Relaxed structures from a DFT study of Cr on Si's site at the Si core of the basal 30° Shockley partial in SiC (P63mc)

They can include metastable forms and reference structures, such as a clean host or a free molecule. Learned potentials proposed many of the starting structures, and made any amorphous part.

The defect in the perfect supercell (C448CrSi447, charge +2), relaxed in r2SCAN:
896
Lattice="18.6574 -20.1532 -1.5388 18.6574 20.1532 1.5388 0 0 12.3107" pbc="T T T"
Si 17.763 -17.631 0
C 17.77 -15.744 0
Si 15.99 -15.112 0
Si 21.324 -15.113 0
C 15.993 -13.228 0
C 21.323 -13.229 0
Si 14.215 -12.594 0
Si 19.546 -12.594 0
Si 24.878 -12.594 0
C 14.216 -10.701 0
C 19.546 -10.702 0
C 24.877 -10.701 0
Si 10.663 -10.077 0
Si 15.993 -10.076 0
Si 21.323 -10.076 0
Si 26.654 -10.077 0
C 10.661 -8.188 0
C 15.992 -8.189 0
C 21.323 -8.189 0
C 26.654 -8.188 0
Si 7.111 -7.56 0
Si 12.44 -7.557 0
Si 17.77 -7.557 0
Si 23.1 -7.557 0
Si 28.429 -7.558 0
C 7.105 -5.662 0.001
C 12.438 -5.663 0
C 17.769 -5.663 0
C 23.1 -5.663 0
C 28.431 -5.663 0
Si 5.335 -5.044 -0.004
Si 10.664 -5.039 0
Si 15.993 -5.039 0
Si 21.323 -5.039 0
Si 26.651 -5.039 0
Si 31.977 -5.042 0
C 5.324 -3.151 0.005
C 10.661 -3.15 0.001
C 15.992 -3.151 0
C 21.323 -3.151 0
C 26.654 -3.15 0
C 31.984 -3.15 0
Si 3.569 -2.501 -0.036
Si 8.889 -2.518 0.001
Si 14.217 -2.519 0
Si 19.546 -2.519 0
Si 24.875 -2.519 0
Si 30.2 -2.518 0
C 3.559 -0.622 -0.005
C 8.885 -0.624 0
C 14.216 -0.624 0
C 19.546 -0.625 0
C 24.877 -0.624 0
C 30.207 -0.624 0
C 35.531 -0.622 -0.001
Si 10.667 0.001 0
Si 15.994 -0.001 0
Si 21.323 -0.001 0
Si 26.651 0 0
Si 31.976 0.004 -0.001
C 18.661 -18.277 1.534
Si 20.438 -17.631 1.543
C 15.103 -15.739 1.539
C 20.434 -15.744 1.538
Si 18.658 -15.112 1.538
C 13.327 -13.226 1.539
C 18.658 -13.229 1.538
C 23.988 -13.228 1.538
Si 16.88 -12.594 1.539
Si 22.212 -12.594 1.539
C 11.55 -10.701 1.539
C 16.881 -10.702 1.539
C 22.212 -10.702 1.539
Si 13.328 -10.077 1.539
Si 18.658 -10.076 1.539
Si 23.989 -10.076 1.539
C 7.996 -8.188 1.539
C 13.327 -8.189 1.539
C 18.658 -8.189 1.539
C 23.989 -8.189 1.539
C 29.319 -8.188 1.539
Si 9.776 -7.558 1.539
Si 15.105 -7.557 1.539
Si 20.435 -7.557 1.539
Si 25.765 -7.557 1.539
C 9.772 -5.662 1.539
C 15.104 -5.663 1.539
C 20.435 -5.663 1.539
C 25.766 -5.663 1.539
C 31.096 -5.662 1.539
Si 7.999 -5.04 1.539
Si 13.328 -5.039 1.539
Si 18.658 -5.039 1.539
Si 23.987 -5.039 1.539
Si 29.315 -5.04 1.539
C 13.327 -3.15 1.539
C 18.658 -3.151 1.539
C 23.989 -3.15 1.539
C 29.319 -3.15 1.539
C 7.993 -3.15 1.539
Si 6.226 -2.515 1.539
Si 11.553 -2.519 1.539
Si 16.881 -2.519 1.539
Si 22.211 -2.519 1.539
Si 27.538 -2.519 1.539
Si 32.853 -2.516 1.539
C 0.889 -0.668 1.539
C 6.22 -0.623 1.539
C 11.55 -0.624 1.539
C 16.881 -0.625 1.539
C 22.212 -0.625 1.539
C 27.542 -0.624 1.539
C 32.872 -0.624 1.539
Si 2.718 0.004 1.539
Si 8.006 0.003 1.539
Si 13.33 0 1.539
Si 18.658 -0.001 1.539
Si 23.987 -0.001 1.539
Si 29.314 0.001 1.539
Si 34.635 0.014 1.539
C 2.66 1.876 1.539
C 7.997 1.889 1.539
C 13.327 1.888 1.539
C 18.658 1.888 1.539
C 23.988 1.888 1.539
C 29.318 1.889 1.539
C 34.648 1.89 1.539
Si 4.453 2.522 1.539
Si 9.778 2.521 1.539
Si 15.106 2.518 1.539
Si 20.435 2.518 1.539
Si 25.764 2.519 1.539
Si 31.091 2.523 1.539
C 4.441 4.41 1.539
C 9.774 4.415 1.539
C 15.104 4.414 1.539
C 20.435 4.414 1.539
C 25.765 4.414 1.539
C 31.095 4.415 1.539
Si 7.999 5.041 1.539
Si 13.328 5.037 1.539
Si 18.658 5.035 1.539
Si 23.988 5.036 1.539
Si 29.316 5.039 1.539
C 7.997 6.927 1.539
C 13.327 6.927 1.539
C 18.658 6.926 1.539
C 23.989 6.927 1.539
C 29.319 6.927 1.539
Si 11.551 7.557 1.539
Si 16.881 7.553 1.539
Si 22.212 7.553 1.539
Si 27.542 7.557 1.539
C 11.55 9.453 1.539
C 16.881 9.452 1.539
C 22.212 9.452 1.539
C 27.542 9.453 1.539
Si 13.326 10.073 1.539
Si 18.657 10.065 1.538
Si 23.99 10.071 1.539
C 13.327 11.965 1.539
C 18.658 11.963 1.539
C 23.988 11.967 1.539
Si 15.1 12.59 1.539
Si 20.437 12.575 1.536
C 15.104 14.491 1.539
C 20.437 14.484 1.535
Si 18.663 15.067 1.547
Si 16.841 17.652 1.546
C 18.668 17.01 1.554
Si 17.764 -17.631 3.084
C 17.771 -15.743 3.076
Si 15.99 -15.112 3.077
Si 21.325 -15.112 3.078
C 15.993 -13.228 3.078
C 21.323 -13.228 3.077
Si 14.215 -12.594 3.078
Si 19.546 -12.594 3.077
Si 24.878 -12.594 3.078
C 14.216 -10.701 3.078
C 19.546 -10.702 3.078
C 24.877 -10.701 3.077
Si 10.663 -10.077 3.078
Si 15.993 -10.076 3.078
Si 21.323 -10.076 3.078
Si 26.654 -10.077 3.078
C 10.661 -8.188 3.078
C 15.993 -8.189 3.078
C 21.323 -8.189 3.078
C 26.654 -8.188 3.078
Si 7.111 -7.56 3.078
Si 12.44 -7.557 3.078
Si 17.77 -7.557 3.078
Si 23.1 -7.557 3.078
Si 28.429 -7.558 3.078
C 7.105 -5.662 3.077
C 12.438 -5.663 3.078
C 17.769 -5.663 3.078
C 23.1 -5.663 3.078
C 28.431 -5.663 3.078
Si 5.335 -5.044 3.082
Si 10.664 -5.039 3.078
Si 15.993 -5.039 3.078
Si 21.323 -5.039 3.078
Si 26.651 -5.039 3.078
Si 31.978 -5.042 3.078
C 5.324 -3.151 3.073
C 10.661 -3.15 3.078
C 15.992 -3.151 3.078
C 21.323 -3.151 3.078
C 26.654 -3.15 3.078
C 31.984 -3.15 3.078
Si 3.569 -2.501 3.114
Si 8.889 -2.518 3.077
Si 14.217 -2.519 3.078
Si 19.546 -2.519 3.078
Si 24.875 -2.519 3.078
Si 30.2 -2.518 3.078
C 3.559 -0.622 3.083
C 8.885 -0.624 3.078
C 14.216 -0.624 3.078
C 19.546 -0.625 3.078
C 24.877 -0.624 3.078
C 30.207 -0.624 3.078
C 35.531 -0.622 3.078
Si 5.351 0.008 3.081
Si 10.667 0.001 3.078
Si 15.994 -0.001 3.078
Si 21.323 -0.001 3.078
Si 26.651 0 3.078
Si 31.976 0.004 3.079
Si 37.289 0.003 3.121
C 5.332 1.888 3.079
C 10.662 1.889 3.078
C 15.993 1.888 3.078
C 21.323 1.888 3.078
C 26.653 1.888 3.078
C 31.983 1.889 3.078
Si 7.116 2.524 3.078
Si 12.442 2.52 3.078
Si 17.77 2.518 3.078
Si 23.099 2.518 3.078
Si 28.427 2.521 3.078
Si 33.754 2.526 3.079
C 7.108 4.414 3.078
C 12.439 4.414 3.078
C 17.769 4.414 3.078
C 23.1 4.414 3.078
C 28.43 4.414 3.078
Si 5.334 5.041 3.079
Si 10.664 5.039 3.078
Si 15.993 5.035 3.078
Si 21.323 5.035 3.078
Si 26.652 5.037 3.078
Si 31.981 5.041 3.078
C 10.662 6.927 3.078
C 15.992 6.927 3.078
C 21.323 6.926 3.078
C 26.654 6.927 3.078
Si 8.886 7.559 3.078
Si 14.215 7.555 3.078
Si 19.546 7.552 3.078
Si 24.877 7.555 3.078
Si 30.207 7.559 3.078
C 8.885 9.452 3.078
C 14.215 9.452 3.078
C 19.546 9.451 3.078
C 24.877 9.453 3.078
Si 10.661 10.075 3.078
Si 15.99 10.069 3.078
Si 21.324 10.065 3.078
Si 26.655 10.074 3.078
C 15.991 11.964 3.078
C 21.323 11.963 3.078
Si 12.435 12.594 3.078
Si 17.764 12.576 3.078
Si 23.101 12.585 3.078
C 17.765 14.484 3.078
C 23.096 14.498 3.078
Si 15.98 15.105 3.078
Si 21.315 15.067 3.078
C 15.987 17.001 3.078
C 21.302 17.011 3.078
Cr 19.546 17.637 3.078
Si 18.651 -20.144 4.628
C 18.659 -18.265 4.617
Si 20.436 -17.626 4.619
C 15.104 -15.739 4.616
C 20.435 -15.739 4.617
Si 18.659 -15.111 4.617
C 13.327 -13.226 4.617
C 18.657 -13.228 4.616
C 23.989 -13.226 4.616
Si 16.88 -12.593 4.617
Si 22.213 -12.593 4.616
C 11.55 -10.701 4.617
C 16.881 -10.702 4.617
C 22.212 -10.702 4.616
Si 13.327 -10.076 4.617
Si 18.658 -10.076 4.617
Si 23.989 -10.076 4.616
C 7.996 -8.188 4.616
C 13.327 -8.188 4.617
C 18.658 -8.189 4.616
C 23.989 -8.189 4.616
C 29.319 -8.188 4.617
Si 9.775 -7.558 4.616
Si 15.105 -7.557 4.617
Si 20.435 -7.557 4.617
Si 25.765 -7.557 4.617
C 9.772 -5.662 4.616
C 15.104 -5.663 4.617
C 20.435 -5.663 4.617
C 25.766 -5.663 4.617
C 31.097 -5.662 4.617
Si 8 -5.041 4.617
Si 13.328 -5.039 4.617
Si 18.658 -5.039 4.617
Si 23.987 -5.039 4.617
Si 29.316 -5.04 4.617
C 7.994 -3.151 4.614
C 13.326 -3.15 4.617
C 18.658 -3.151 4.617
C 23.989 -3.15 4.617
C 29.32 -3.15 4.617
Si 6.226 -2.516 4.622
Si 11.553 -2.519 4.616
Si 16.881 -2.519 4.617
Si 22.211 -2.519 4.617
Si 27.539 -2.519 4.617
Si 32.863 -2.516 4.615
C 0.892 -0.622 4.623
C 6.221 -0.624 4.618
C 11.55 -0.624 4.617
C 16.881 -0.625 4.617
C 22.212 -0.625 4.617
C 27.542 -0.624 4.617
C 32.871 -0.624 4.616
Si 2.673 0.015 4.626
Si 8.005 0.003 4.617
Si 13.33 -0.001 4.617
Si 18.658 -0.001 4.617
Si 23.987 -0.001 4.617
Si 29.315 0.001 4.617
Si 34.636 0.008 4.628
C 2.667 1.89 4.618
C 7.997 1.889 4.617
C 13.327 1.888 4.617
C 18.658 1.888 4.617
C 23.988 1.888 4.617
C 29.318 1.888 4.617
C 34.649 1.888 4.616
Si 4.449 2.526 4.619
Si 9.778 2.521 4.617
Si 15.105 2.518 4.617
Si 20.435 2.518 4.617
Si 25.764 2.519 4.617
Si 31.091 2.523 4.617
C 4.443 4.414 4.617
C 9.774 4.414 4.617
C 15.104 4.414 4.617
C 20.435 4.414 4.617
C 25.765 4.414 4.617
C 31.096 4.415 4.617
Si 7.999 5.04 4.617
Si 13.328 5.037 4.617
Si 18.658 5.035 4.617
Si 23.988 5.036 4.617
Si 29.317 5.039 4.617
C 7.997 6.927 4.616
C 13.327 6.927 4.617
C 18.658 6.926 4.617
C 23.989 6.927 4.617
C 29.319 6.927 4.617
Si 11.551 7.557 4.617
Si 16.88 7.553 4.617
Si 22.212 7.553 4.617
Si 27.542 7.557 4.617
C 11.55 9.453 4.617
C 16.881 9.452 4.617
C 22.212 9.452 4.617
C 27.542 9.453 4.617
Si 13.325 10.073 4.617
Si 18.657 10.065 4.617
Si 23.99 10.071 4.617
C 13.327 11.965 4.617
C 18.658 11.963 4.617
C 23.988 11.967 4.616
Si 15.1 12.59 4.617
Si 20.437 12.575 4.62
C 15.104 14.491 4.616
C 20.437 14.484 4.62
Si 18.663 15.068 4.608
C 18.668 17.01 4.601
Si 16.841 17.652 4.609
Si 17.765 -17.626 6.155
C 17.769 -15.739 6.155
Si 15.99 -15.111 6.155
Si 21.326 -15.11 6.155
C 15.992 -13.227 6.155
C 21.323 -13.227 6.155
Si 14.214 -12.593 6.155
Si 19.546 -12.594 6.155
Si 24.878 -12.593 6.155
C 14.215 -10.701 6.155
C 19.546 -10.702 6.155
C 24.877 -10.701 6.155
Si 10.662 -10.077 6.155
Si 15.992 -10.076 6.155
Si 21.323 -10.076 6.155
Si 26.654 -10.077 6.155
C 10.661 -8.188 6.155
C 15.992 -8.189 6.155
C 21.323 -8.189 6.155
C 26.654 -8.188 6.155
Si 7.111 -7.56 6.156
Si 12.44 -7.557 6.155
Si 17.77 -7.557 6.155
Si 23.1 -7.557 6.155
Si 28.429 -7.558 6.156
C 7.108 -5.663 6.155
C 12.438 -5.663 6.155
C 17.769 -5.663 6.155
C 23.1 -5.663 6.155
C 28.432 -5.663 6.156
Si 5.337 -5.043 6.158
Si 10.664 -5.04 6.155
Si 15.993 -5.039 6.155
Si 21.323 -5.039 6.155
Si 26.652 -5.039 6.156
Si 31.982 -5.041 6.155
C 5.332 -3.151 6.156
C 10.661 -3.151 6.155
C 15.992 -3.151 6.155
C 21.323 -3.151 6.155
C 26.655 -3.15 6.156
C 31.989 -3.15 6.155
Si 3.567 -2.515 6.166
Si 8.889 -2.518 6.156
Si 14.217 -2.519 6.155
Si 19.546 -2.519 6.155
Si 24.875 -2.519 6.155
Si 30.204 -2.518 6.155
C 3.555 -0.624 6.156
C 8.885 -0.624 6.156
C 14.216 -0.624 6.155
C 19.546 -0.625 6.155
C 24.877 -0.624 6.155
C 30.207 -0.624 6.155
C 35.538 -0.623 6.156
Si 5.338 0.005 6.157
Si 10.666 0.001 6.155
Si 15.994 -0.001 6.155
Si 21.323 -0.001 6.155
Si 26.651 0 6.155
Si 31.977 0.003 6.157
C 5.332 1.889 6.156
C 10.662 1.888 6.155
C 15.993 1.888 6.155
C 21.323 1.888 6.155
C 26.653 1.888 6.155
C 31.984 1.889 6.155
Si 7.113 2.523 6.156
Si 12.441 2.519 6.155
Si 17.77 2.518 6.155
Si 23.099 2.518 6.155
Si 28.427 2.521 6.156
Si 33.755 2.525 6.157
C 7.109 4.415 6.155
C 12.439 4.414 6.155
C 17.769 4.414 6.155
C 23.1 4.414 6.155
C 28.43 4.414 6.156
Si 5.334 5.042 6.156
Si 10.664 5.039 6.156
Si 15.993 5.036 6.156
Si 21.323 5.035 6.155
Si 26.652 5.038 6.155
Si 31.982 5.041 6.155
C 10.662 6.927 6.155
C 15.993 6.927 6.156
C 21.323 6.926 6.155
C 26.654 6.927 6.155
Si 8.886 7.559 6.155
Si 14.216 7.556 6.156
Si 19.546 7.553 6.156
Si 24.877 7.556 6.155
Si 30.207 7.559 6.155
C 8.885 9.453 6.155
C 14.216 9.453 6.155
C 19.547 9.452 6.156
C 24.877 9.453 6.155
Si 10.661 10.075 6.156
Si 15.992 10.071 6.156
Si 21.324 10.068 6.157
Si 26.655 10.074 6.155
C 15.993 11.967 6.155
C 21.324 11.963 6.157
Si 12.436 12.594 6.156
Si 17.768 12.585 6.155
Si 23.103 12.59 6.157
C 17.772 14.498 6.153
C 23.1 14.49 6.156
Si 15.986 15.109 6.154
Si 21.33 15.104 6.163
C 16 17.002 6.153
C 21.326 17.001 6.16
Si 19.572 17.652 6.184
Si 18.651 -20.144 7.683
C 18.659 -18.265 7.694
Si 20.436 -17.626 7.691
C 15.104 -15.739 7.694
C 20.435 -15.739 7.694
Si 18.659 -15.111 7.694
C 13.327 -13.226 7.694
C 18.657 -13.228 7.695
C 23.989 -13.226 7.694
Si 16.88 -12.593 7.694
Si 22.213 -12.593 7.694
C 11.55 -10.701 7.694
C 16.881 -10.702 7.694
C 22.212 -10.702 7.694
Si 13.327 -10.076 7.694
Si 18.658 -10.076 7.694
Si 23.989 -10.076 7.694
C 7.996 -8.188 7.694
C 13.327 -8.188 7.694
C 18.658 -8.189 7.694
C 23.989 -8.189 7.694
C 29.32 -8.188 7.694
Si 9.776 -7.558 7.694
Si 15.105 -7.557 7.694
Si 20.435 -7.557 7.694
Si 25.765 -7.557 7.694
C 9.773 -5.663 7.694
C 15.103 -5.663 7.694
C 20.435 -5.663 7.694
C 25.766 -5.663 7.694
C 31.099 -5.662 7.694
Si 8.001 -5.041 7.694
Si 13.328 -5.039 7.694
Si 18.658 -5.039 7.694
Si 23.987 -5.039 7.694
Si 29.317 -5.04 7.694
C 7.997 -3.151 7.694
C 13.326 -3.15 7.694
C 18.658 -3.151 7.694
C 23.989 -3.15 7.694
C 29.322 -3.15 7.694
Si 6.228 -2.517 7.694
Si 11.552 -2.519 7.694
Si 16.881 -2.519 7.694
Si 22.211 -2.519 7.694
Si 27.54 -2.519 7.694
Si 32.87 -2.517 7.694
C 0.891 -0.624 7.694
C 6.22 -0.624 7.694
C 11.55 -0.624 7.694
C 16.881 -0.625 7.694
C 22.212 -0.625 7.694
C 27.542 -0.624 7.694
C 32.873 -0.624 7.694
Si 2.67 0.008 7.694
Si 8.002 0.002 7.694
Si 13.33 -0.001 7.694
Si 18.658 -0.001 7.694
Si 23.987 -0.001 7.694
Si 29.315 0.001 7.694
Si 34.642 0.005 7.694
C 2.667 1.889 7.694
C 7.997 1.889 7.694
C 13.327 1.888 7.694
C 18.658 1.888 7.694
C 23.988 1.888 7.694
C 29.319 1.888 7.694
C 34.65 1.889 7.694
Si 4.447 2.525 7.694
Si 9.777 2.521 7.694
Si 15.105 2.518 7.694
Si 20.435 2.518 7.694
Si 25.764 2.519 7.694
Si 31.091 2.522 7.694
C 4.443 4.415 7.694
C 9.774 4.415 7.694
C 15.104 4.414 7.694
C 20.435 4.414 7.694
C 25.765 4.414 7.694
C 31.096 4.414 7.694
Si 7.999 5.04 7.694
Si 13.328 5.037 7.694
Si 18.658 5.035 7.694
Si 23.988 5.036 7.694
Si 29.317 5.039 7.694
C 7.997 6.927 7.694
C 13.328 6.927 7.694
C 18.658 6.927 7.694
C 23.989 6.927 7.694
C 29.319 6.927 7.694
Si 11.551 7.557 7.694
Si 16.881 7.554 7.694
Si 22.212 7.554 7.694
Si 27.542 7.557 7.694
C 11.551 9.453 7.694
C 16.881 9.453 7.694
C 22.212 9.452 7.695
C 27.542 9.453 7.694
Si 13.326 10.074 7.694
Si 18.657 10.07 7.694
Si 23.99 10.072 7.695
C 13.328 11.966 7.694
C 18.658 11.968 7.694
C 23.989 11.965 7.694
Si 15.102 12.593 7.695
Si 20.436 12.589 7.696
C 15.107 14.492 7.694
C 20.436 14.491 7.695
Si 18.662 15.108 7.697
C 18.658 17.002 7.69
Si 16.878 17.639 7.697
Si 17.764 -17.631 9.227
C 17.771 -15.743 9.235
Si 15.99 -15.112 9.233
Si 21.325 -15.112 9.232
C 15.993 -13.228 9.233
C 21.323 -13.228 9.234
Si 14.215 -12.594 9.233
Si 19.546 -12.594 9.233
Si 24.878 -12.594 9.233
C 14.216 -10.701 9.233
C 19.546 -10.702 9.233
C 24.877 -10.701 9.233
Si 10.662 -10.077 9.233
Si 15.993 -10.076 9.233
Si 21.323 -10.076 9.233
Si 26.654 -10.077 9.233
C 10.661 -8.188 9.233
C 15.992 -8.189 9.233
C 21.323 -8.189 9.233
C 26.654 -8.188 9.233
Si 7.111 -7.56 9.233
Si 12.44 -7.557 9.233
Si 17.77 -7.557 9.233
Si 23.1 -7.557 9.233
Si 28.429 -7.558 9.233
C 7.108 -5.663 9.233
C 12.438 -5.663 9.233
C 17.769 -5.663 9.233
C 23.1 -5.663 9.233
C 28.432 -5.663 9.233
Si 5.337 -5.043 9.231
Si 10.664 -5.04 9.233
Si 15.993 -5.039 9.233
Si 21.323 -5.039 9.233
Si 26.652 -5.039 9.233
Si 31.982 -5.041 9.233
C 5.332 -3.151 9.233
C 10.661 -3.15 9.234
C 15.992 -3.151 9.233
C 21.323 -3.151 9.233
C 26.655 -3.15 9.233
C 31.989 -3.15 9.234
Si 3.567 -2.515 9.222
Si 8.889 -2.518 9.233
Si 14.217 -2.519 9.233
Si 19.546 -2.519 9.233
Si 24.875 -2.519 9.233
Si 30.204 -2.518 9.234
C 3.555 -0.624 9.233
C 8.885 -0.624 9.233
C 14.216 -0.624 9.233
C 19.546 -0.625 9.233
C 24.877 -0.624 9.233
C 30.207 -0.624 9.233
C 35.538 -0.623 9.233
Si 5.338 0.005 9.231
Si 10.666 0.001 9.233
Si 15.994 -0.001 9.233
Si 21.323 -0.001 9.233
Si 26.651 0 9.233
Si 31.977 0.003 9.231
C 5.332 1.889 9.233
C 10.662 1.888 9.233
C 15.993 1.888 9.233
C 21.323 1.888 9.233
C 26.653 1.888 9.233
C 31.984 1.889 9.233
Si 7.113 2.523 9.232
Si 12.441 2.52 9.233
Si 17.77 2.518 9.233
Si 23.099 2.518 9.233
Si 28.427 2.521 9.233
Si 33.755 2.525 9.231
C 7.109 4.415 9.233
C 12.439 4.414 9.233
C 17.769 4.414 9.233
C 23.1 4.414 9.233
C 28.43 4.414 9.233
Si 5.334 5.042 9.232
Si 10.664 5.039 9.233
Si 15.993 5.036 9.233
Si 21.323 5.035 9.233
Si 26.652 5.038 9.233
Si 31.982 5.041 9.233
C 10.662 6.927 9.233
C 15.993 6.927 9.233
C 21.323 6.927 9.233
C 26.654 6.927 9.233
Si 8.886 7.559 9.233
Si 14.216 7.556 9.233
Si 19.546 7.554 9.233
Si 24.877 7.555 9.233
Si 30.207 7.559 9.233
C 8.885 9.453 9.233
C 14.216 9.453 9.233
C 19.546 9.454 9.233
C 24.877 9.453 9.233
Si 10.662 10.076 9.233
Si 15.991 10.073 9.233
Si 21.324 10.071 9.233
Si 26.655 10.074 9.233
C 15.993 11.966 9.233
C 21.324 11.965 9.233
Si 12.437 12.594 9.233
Si 17.767 12.591 9.233
Si 23.103 12.591 9.233
C 17.771 14.493 9.233
C 23.101 14.49 9.233
Si 15.991 15.113 9.233
Si 21.329 15.109 9.233
C 15.996 17.004 9.233
C 21.324 17.002 9.233
Si 19.555 17.64 9.233
C 18.661 -18.277 10.777
Si 20.438 -17.631 10.768
C 15.103 -15.739 10.772
C 20.434 -15.744 10.772
Si 18.658 -15.112 10.773
C 13.327 -13.226 10.772
C 18.658 -13.229 10.772
C 23.988 -13.228 10.772
Si 16.88 -12.594 10.772
Si 22.212 -12.594 10.772
C 11.55 -10.701 10.772
C 16.881 -10.702 10.772
C 22.212 -10.702 10.772
Si 13.328 -10.076 10.772
Si 18.658 -10.076 10.772
Si 23.989 -10.076 10.772
C 7.996 -8.188 10.772
C 13.327 -8.189 10.772
C 18.658 -8.189 10.772
C 23.989 -8.189 10.772
C 29.319 -8.188 10.772
Si 9.775 -7.558 10.772
Si 15.105 -7.557 10.772
Si 20.435 -7.557 10.772
Si 25.765 -7.557 10.772
C 9.772 -5.662 10.773
C 15.104 -5.663 10.772
C 20.435 -5.663 10.772
C 25.766 -5.663 10.772
C 31.097 -5.662 10.772
Si 7.999 -5.041 10.772
Si 13.328 -5.039 10.772
Si 18.658 -5.039 10.772
Si 23.987 -5.039 10.772
Si 29.316 -5.04 10.772
C 7.994 -3.151 10.774
C 13.326 -3.15 10.772
C 18.658 -3.151 10.772
C 23.989 -3.15 10.772
C 29.32 -3.15 10.771
Si 6.226 -2.516 10.766
Si 11.553 -2.519 10.772
Si 16.881 -2.519 10.772
Si 22.211 -2.519 10.772
Si 27.539 -2.519 10.772
Si 32.863 -2.516 10.773
C 0.892 -0.622 10.766
C 6.221 -0.624 10.77
C 11.55 -0.624 10.772
C 16.881 -0.625 10.772
C 22.212 -0.625 10.772
C 27.542 -0.624 10.772
C 32.871 -0.624 10.772
Si 2.673 0.015 10.762
Si 8.005 0.003 10.771
Si 13.33 0 10.772
Si 18.658 -0.001 10.772
Si 23.987 -0.001 10.772
Si 29.314 0.001 10.772
Si 34.636 0.008 10.761
C 2.667 1.89 10.77
C 7.997 1.889 10.772
C 13.327 1.888 10.772
C 18.658 1.888 10.772
C 23.988 1.888 10.772
C 29.318 1.888 10.772
C 34.649 1.888 10.772
Si 4.449 2.526 10.769
Si 9.778 2.521 10.772
Si 15.105 2.519 10.772
Si 20.435 2.518 10.772
Si 25.764 2.519 10.772
Si 31.091 2.523 10.771
C 4.443 4.414 10.771
C 9.774 4.414 10.772
C 15.104 4.414 10.772
C 20.435 4.414 10.772
C 25.765 4.414 10.772
C 31.096 4.415 10.772
Si 7.999 5.04 10.771
Si 13.328 5.037 10.772
Si 18.658 5.035 10.772
Si 23.988 5.036 10.772
Si 29.317 5.039 10.772
C 7.997 6.927 10.772
C 13.328 6.927 10.772
C 18.658 6.927 10.772
C 23.989 6.927 10.772
C 29.319 6.927 10.772
Si 11.551 7.557 10.772
Si 16.881 7.554 10.772
Si 22.212 7.554 10.772
Si 27.542 7.557 10.772
C 11.551 9.453 10.772
C 16.881 9.453 10.772
C 22.212 9.452 10.771
C 27.542 9.453 10.772
Si 13.326 10.074 10.772
Si 18.657 10.07 10.772
Si 23.99 10.072 10.772
C 13.328 11.966 10.772
C 18.658 11.968 10.772
C 23.989 11.965 10.772
Si 15.102 12.593 10.771
Si 20.436 12.589 10.77
C 15.107 14.492 10.773
C 20.436 14.491 10.772
Si 18.662 15.108 10.769
C 18.658 17.002 10.776
Si 16.878 17.639 10.77
Si 5.351 0.008 12.308
Si 37.289 0.003 12.268
C 5.332 1.888 12.31
C 10.662 1.888 12.311
C 15.993 1.888 12.311
C 21.323 1.888 12.311
C 26.653 1.888 12.311
C 31.983 1.889 12.311
Si 7.116 2.524 12.31
Si 12.442 2.52 12.311
Si 17.77 2.518 12.311
Si 23.099 2.518 12.311
Si 28.427 2.521 12.311
Si 33.754 2.526 12.309
C 7.108 4.414 12.311
C 12.439 4.414 12.311
C 17.769 4.414 12.311
C 23.1 4.414 12.311
C 28.43 4.414 12.311
Si 5.334 5.041 12.31
Si 10.664 5.039 12.311
Si 15.993 5.036 12.311
Si 21.323 5.035 12.311
Si 26.652 5.038 12.311
Si 31.981 5.041 12.311
C 10.662 6.927 12.311
C 15.993 6.927 12.311
C 21.323 6.926 12.311
C 26.654 6.927 12.311
Si 8.886 7.559 12.311
Si 14.216 7.556 12.311
Si 19.546 7.553 12.31
Si 24.877 7.556 12.311
Si 30.207 7.559 12.311
C 8.885 9.453 12.311
C 14.216 9.453 12.311
C 19.547 9.452 12.31
C 24.877 9.453 12.311
Si 10.661 10.075 12.311
Si 15.992 10.071 12.31
Si 21.324 10.068 12.309
Si 26.655 10.074 12.311
C 15.993 11.967 12.311
C 21.324 11.963 12.309
Si 12.436 12.594 12.31
Si 17.768 12.585 12.311
Si 23.103 12.59 12.309
C 17.772 14.498 12.313
C 23.1 14.49 12.31
Si 15.986 15.109 12.312
Si 21.33 15.104 12.303
C 16 17.002 12.313
C 21.326 17.001 12.306
Si 19.572 17.652 12.282
